{"formula": "tetragonal Ga4NAs2Sb", "sg": "#121", "xc": "PET-OMat-S+D3(BJ) (machine-learned potential)", "C44 [GPa]": 61.14, "ν_VRH": 0.257, "vL (polycrystal) [km s⁻¹]": 4.924, "transverse elastic wave velocity in the polycrystal [km s⁻¹]": 2.815, "elastic Debye temperature θD [K]": 340.4}
{"formula": "tetragonal TaNi2Al5 intermetallic", "sg": "#139", "xc": "PET-OMat-S (machine-learned potential)", "C44 [GPa]": 99.21, "ν_VRH": 0.266, "vL (polycrystal) [km s⁻¹]": 6.090, "transverse elastic wave velocity in the polycrystal [km s⁻¹]": 3.437, "elastic Debye temperature θD [K]": 471.9}
{"formula": "hexagonal Ag3Ca3As2P", "sg": "#189", "xc": "PBEsol", "C44 [GPa]": 46.51, "highest phonon frequency at q = 0 for the cell used in the calculation [cm⁻¹]": 243.5, "mixing enthalpy with respect to P-62m CaAgAs and P-62m CaAgP [meV per atom]": 4.834, "ν_VRH": 0.248, "vL (polycrystal) [km s⁻¹]": 4.778, "transverse elastic wave velocity in the polycrystal [km s⁻¹]": 2.767}
{"formula": "tetragonal Mo2CoNi intermetallic", "sg": "#139", "xc": "SevenNet-0 (machine-learned potential)", "C44 [GPa]": 92.10, "ν_VRH": 0.439}
{"formula": "rhombohedral IrNi2AgO6 (iridium nickel silver oxide)", "sg": "#146", "xc": "MACE-MPA-0 (machine-learned potential)", "C44 [GPa]": 40.77, "ν_VRH": 0.361}
{"formula": "CoPtNi2", "sg": "P4/mmm", "xc": "SevenNet-0 (machine-learned potential)", "C44 [GPa]": 90.64, "ν_VRH": 0.362}
{"formula": "tetragonal Ba3Ni2O6 (barium nickel oxide)", "sg": "#139", "xc": "MACE-MPA-0 (machine-learned potential)", "C44 [GPa]": 42.58, "ν_VRH": 0.287, "vL (polycrystal) [km s⁻¹]": 4.915, "transverse elastic wave velocity in the polycrystal [km s⁻¹]": 2.685, "elastic Debye temperature θD [K]": 354.2}
{"formula": "rhombohedral Nb2V3Mo2 intermetallic", "sg": "#166", "xc": "SevenNet-0 (machine-learned potential)", "C44 [GPa]": 34.87, "ν_VRH": 0.423, "vL (polycrystal) [km s⁻¹]": 5.451, "transverse elastic wave velocity in the polycrystal [km s⁻¹]": 1.989, "elastic Debye temperature θD [K]": 269.0}
{"formula": "chalcopyrite silver aluminum telluride", "xc": "HSE06", "C44 [GPa]": 24.32, "ν_VRH": 0.325, "vL (polycrystal) [km s⁻¹]": 3.629, "transverse elastic wave velocity in the polycrystal [km s⁻¹]": 1.849, "elastic Debye temperature θD [K]": 196.8}
{"formula": "tetragonal Ca4ZnO5 (calcium zinc oxide)", "sg": "#79", "xc": "SevenNet-l3i5+D3(BJ) (machine-learned potential)", "C44 [GPa]": 63.02, "ν_VRH": 0.258, "vL (polycrystal) [km s⁻¹]": 7.097, "transverse elastic wave velocity in the polycrystal [km s⁻¹]": 4.053, "elastic Debye temperature θD [K]": 569.9}
{"formula": "tetragonal silicon disulfide", "sg": "#122", "xc": "PBEsol", "C44 [GPa]": 32.52, "ν_VRH": 0.212, "vL (polycrystal) [km s⁻¹]": 4.744, "transverse elastic wave velocity in the polycrystal [km s⁻¹]": 2.868, "elastic Debye temperature θD [K]": 338.5}
{"formula": "CoPt3", "sg": "I4/mmm", "xc": "MACE-MPA-0 (machine-learned potential)", "C44 [GPa]": 113.2, "ν_VRH": 0.340, "vL (polycrystal) [km s⁻¹]": 4.528, "transverse elastic wave velocity in the polycrystal [km s⁻¹]": 2.227, "elastic Debye temperature θD [K]": 303.9}
{"formula": "trigonal ordered Ba0.5Ca0.5PtGa", "sg": "#164", "xc": "SevenNet-l3i5 (machine-learned potential)", "C44 [GPa]": 14.17, "ν_VRH": 0.384, "vL (polycrystal) [km s⁻¹]": 3.072, "transverse elastic wave velocity in the polycrystal [km s⁻¹]": 1.331, "elastic Debye temperature θD [K]": 154.5}
{"formula": "trigonal lithium hexafluoroplumbate (Li2PbF6)", "sg": "#162", "xc": "PET-MAD-S 1.6 (machine-learned potential)", "C44 [GPa]": 48.25, "ν_VRH": 0.250, "vL (polycrystal) [km s⁻¹]": 4.476, "transverse elastic wave velocity in the polycrystal [km s⁻¹]": 2.584, "elastic Debye temperature θD [K]": 380.7}
{"formula": "Fe2Co3Ga", "sg": "P-3m1", "xc": "PET-OMat-S (machine-learned potential)", "C44 [GPa]": 70.80, "ν_VRH": 0.305, "vL (polycrystal) [km s⁻¹]": 5.902, "transverse elastic wave velocity in the polycrystal [km s⁻¹]": 3.124, "elastic Debye temperature θD [K]": 458.6}
{"formula": "rhombohedral Ba6Sr8Ni intermetallic", "sg": "#148", "xc": "MACE-MPA-0 (machine-learned potential)", "C44 [GPa]": 6.28, "ν_VRH": 0.264, "vL (polycrystal) [km s⁻¹]": 2.604, "transverse elastic wave velocity in the polycrystal [km s⁻¹]": 1.474, "elastic Debye temperature θD [K]": 128.8}